We ran r2SCAN+rVV10 on InGaSb<sub>2</sub>(112) [zincblende (110)] covered by Mo<sub>3</sub>Ge(110) (remark: this method failed a lab check: work of separation) and found that its work of separation is 3.05 J/m².
When the interface between ZrCu<sub>5</sub> and diamond(100) is calculated with r²SCAN, the interface energy is 3.15 J/m².